zincite (ZnO) by DFT (PBE) → energy of the magnesium compound's zinc blende above its rock salt in PBE 202 meV per formula unit, energy of the host's rock salt above its zinc blende in PBE 292 meV per formula unit